Task: estimate the DFT-r2SCAN result for TiZnAl (space group Immm).
Answer: mean atomic volume 15.3 Å³ per atom

Task: estimate the PET-MAD-S 1.6 (machine-learned potential) result for InAl2PAs2 (space group I-4m2) (remark: without LO-TO splitting).
Answer: ω_max(Γ) 403 cm^-1

Task: estimate the PBEsol+D3(BJ) result for ZnAlAsS (space group R3m) (-2.4% biaxial strain in the (0001) plane).
Answer: elastic strain energy 12.64 meV/atom and average in-plane stress (tensile positive) -4.093 GPa

Task: estimate the DFT-r2SCAN result for ZrCoAs (space group F-43m) (-2.4% biaxial strain in the (001) plane).
Answer: mass per unit volume 7.895 g/cm³, mean nearest-neighbour distance 2.487 angstrom, min. Zr–1NN distance 2.487 angstrom, maximum first-shell bond length around zirconium 2.487 angstrom and ε⊥ (normal to the (001) plane) 1.693 %

Q: What does DFT-HSE06 give for NbMo5 (space group Cmmm) (on the lattice of VMo5)?
A: The theoretical energy band gap is 0.00 eV.

Q: What does DFT (LDA) give for BeMgZn2S4 (space group P-42m)?
A: The effective mass of electrons is 0.26 m_e.

Q: What does DFT-HSE06 give for Sc2HfPt3 (space group Immm) (remark: without LO-TO splitting)?
A: The ω_max(Γ) is 224 cm^-1.

Task: estimate the DFT-HSE06 result for ordered PbSe0.25Te0.75 (space group P4/mmm) (+1.5% biaxial strain in the (110) plane).
Answer: mean atomic volume 34.3 Å³ per atom

Q: What does rev-vdW-DF2 give for Na2GeBr2Cl2 (space group Cmmm) (+3% uniaxial strain along [010])?
A: The elastic strain energy is 2.436 meV/atom and the uniaxial normal stress (compression negative) is 0.932 GPa.

Task: estimate the MS2 result for MgAuIn (space group F-43m).
Answer: mean atomic volume 22.1 Å³ per atom

Task: estimate the SevenNet-l3i5 (machine-learned potential) result for TaPt2Ni (space group I4/mmm).
Answer: formation energy from the elements -0.63 eV atom⁻¹

Q: What does MN12-SX give for B2PAs (space group Pmc2_1) (+1.2% biaxial strain in the (001) plane)?
A: The theoretical min. direct gap is 1.633 eV.